LAK on r²SCAN geometries gives InP (space group F-43m) doped with 3.1×10²⁰ cm⁻³ S occupying 1.56% of the P sublattice (neutral dopants in a periodic supercell, lattice constants fixed at the undoped r2SCAN+rVV10 values, without SOC) (remark: the same calculation in HSE06 missed its lab check; the Fermi level is uncertain; the sampled k-points may miss some valleys) a Fermi level above the valence band edge of 2.316 eV and a rise of the absorption edge of 0.798 eV. rev-vdW-DF2 predicts that *Si$_2$H$_6$ + *Br → *SiH$_3$SiH$_2$ + *HBr on W(110) (remark: not checked against measurements; an adsorbate has partly split) has a reaction energy (each species adsorbed separately) of 2.21 eV. r²SCAN+rVV10 gives the reaction Si-H* + HfI4 → Si-HfI3* + HI (ligand exchange on a hydrogen-ended surface) on dimerized Si(100)-(2×1), θ(H) = 1 ML, one H on every dimer atom (1.18 nm² simulation cell) (remark: not checked against measurements) an activation barrier (from the adsorbed state) of 1.72 eV, a transition-state energy (relative to the separated reactants) of 1.26 eV, a reverse barrier (from the adsorbed products) of 0.33 eV and an overall barrier (largest rise from any state to a later one, desorption included) of 1.73 eV. rev-vdW-DF2 gives Pt in place of one Si atom 4.5 Å below the Si-terminated hexagonal MoSi2(10-11) surface (remark: this method missed its lab check on pure metals) a substitution energy (Pt taken from solid Pt, Si returned to solid Si) of 1.25 eV. r²SCAN with HSE06 band edges predicts that a Zr-on-C substitution in 4H-silicon carbide [P6$_3$mc, No. 186] (2a site, CN = 4 (Si), d$_{avg}$ = 1.89 Å) (remark: a charge may not be stable) has a highest stable charge of 4 e. r2SCAN predicts that an O atom (bonded to 2 In, 1 Ga and 1 Zn at 1.85 to 2.33 Å) in amorphous multicomponent oxide with In, Ga and Zn cations in a mole ratio of 2:1:1 (sample 2, generated by quenching, no defect introduced) (remark: such values missed their lab check; a learned potential made the glass) has a quadrupole coupling C_Q of ¹⁷O of -2.62 MHz and a field-gradient asymmetry η of 0.69. HSE06 + one-dimensional multiphonon theory gives an Au-on-Si substitution in α-quartz silica [P3$_2$21, No. 154] (N↑ − N↓ equivalent to 0 μB at q = -1 and 1 μB at q = -2) (remark: a lower electronic state was found; one vibration describes it poorly; other routes probably dominate; the repulsion is overstated; such values missed their lab check badly, and real capture can be far faster) a direct multiphonon capture cross-section at 300 K (electron capture at charge -1) of 8.6e-21 cm², a direct multiphonon capture cross-section at 150 K (electron capture at charge -1) of 3.4e-22 cm², a direct multiphonon capture cross-section at 450 K (electron capture at charge -1) of 4.1e-20 cm², a direct multiphonon capture coefficient at 300 K (electron capture at charge -1) of 1.4e-13 cm³/s and an activation energy of the capture cross-section near 300 K (electron capture at charge -1) of 0.11 eV. r²SCAN+rVV10 gives polar orthorhombic (Pca21) Hf0.5Zr0.5O2 with Y on 12.5% of the cation sites and Ta on 12.5% of the cation sites (stress-free, one quasi-random Hf12Zr12Y4Ta4O64 cell, uniform polarization reversal through the tetragonal structure) (remark: this method missed its lab check; real films switch at far lower fields) an intrinsic coercive field from the path's steepest slope (forward) of 10.4 MV/cm and an intrinsic coercive field from the path's steepest slope (backward) of 11.5 MV/cm. PBE0-D3(BJ)/SMD//B3LYP-D4 with no outer waters predicts that the aqueous conversion of [Hf(NH3)(OH)2(H2O)5]²⁺ (dodecahedral, singlet) to [Hf(NH3)(OH)2(H2O)3]²⁺ (octahedral, singlet) (equation balanced using liquid H2O) (remark: not checked against measurements) has a standard Gibbs energy change at 25 °C of -19.2 kJ/mol. optB88-vdW//rev-vdW-DF2 predicts that cyclo[C(CHC)CHCHCHCH](ads) + O(ads) → cyclo[C(CHC)CCHCHCH](ads) + OH(ads) on Ru(0001) (remark: not checked against measurements) has a reaction energy (each species adsorbed separately) of 1.37 eV. LDA gives wurtzite GaN with Sc on 25% of the cation sites, with the dopants filling whole columns along c (stress-free, Ga36Sc12N48 cell, uniform polarization reversal through the layered hexagonal structure) (remark: the same calculation in r2SCAN+rVV10 missed its lab check; real films switch at far lower fields) an intrinsic coercive field from the path's steepest slope (forward) of 27.6 MV/cm and an intrinsic coercive field from the path's steepest slope (backward) of 27.6 MV/cm. HSE06 on r²SCAN geometries predicts that an In atom (neighbours O at 2.05, 2.07, 2.11, 2.18, 2.58 and 2.58 Å; nearest metal In at 3.32 Å; 3.31 Å from the defect) at interstitial H (charge 0; as H on metal; nearest metals Zn at 1.7 Å, Zn at 2.3 Å, Ga at 2.9 Å, Ga at 3.2 Å and Ga at 3.3 Å) in amorphous multicomponent oxide with In, Ga and Zn cations in a mole ratio of 3:2:1 (remark: a learned potential made the glass; the structure isn't a minimum in HSE06; this method's Ga and In couplings were 30 to 70% too small in two measured radicals; the isotropic part lacks core polarization; this form is never the stable one in HSE06) has an isotropic ¹¹⁵In hyperfine coupling of -21.9 MHz, a principal ¹¹⁵In hyperfine value (smallest in size) of -21.5 MHz, a principal ¹¹⁵In hyperfine value (middle in size) of -21.7 MHz and a principal ¹¹⁵In hyperfine value (largest in size) of -22.6 MHz. scalar-relativistic CCSD(T) predicts that a free pair of neutral arsenic and cadmium atoms (lowest potential curve found, separated-atom asymptote set to zero) (remark: not checked against measurements) has an interaction energy (1.4 Å apart) of 29.65 eV, an interaction energy (1.5 Å apart) of 19.41 eV, an interaction energy (1.6 Å apart) of 12.71 eV, an interaction energy (1.8 Å apart) of 5.343 eV, an interaction energy (2 Å apart) of 2.158 eV and an interaction energy (2.2 Å apart) of 0.860 eV. rev-vdW-DF2 predicts that TiF3 adsorbed on Si-terminated C54-TiSi2(111) precovered with 8.8 Si per nm² (1.36 nm² cell) has a net Bader charge on the adsorbate of 0.17 e, a work function change on adsorption of 0.30 eV and a highest harmonic wavenumber of the adsorbate of 734 cm-1. transition-state theory on ωB97M-V//PBE0-D3(BJ) gives the gas-phase reaction InH2(CF3) → InH + CHF3 (remark: not checked against measurements) a log10 of the high-pressure rate constant in s⁻¹ (200 °C) of -12.5, a log10 of the high-pressure rate constant in s⁻¹ (300 °C) of -8.0 and a log10 of the high-pressure rate constant in s⁻¹ (400 °C) of -4.8. PBE0-D3(BJ)/SMD//B3LYP-D4 predicts that the wet-etch step in which aqueous HF$_2$⁻ breaks the Si-N bond of the SiCN cluster model Si(CH$_3$)(OH)$_2$-NHSiH$_3$ (microsolvated by 3 extra waters, 1 mol/L etchant, associative route) (remark: this method missed its lab check; ωB97M-V's Si-N barriers are far below those from measured etch rates) has a Gibbs energy barrier at 25 °C (largest rise from the reactants or any minimum reached first) of 68.4 kJ/mol and a log10 of the Eyring rate per bond in s⁻¹ (25 °C, 1 mol/L of etchant) of 0.8.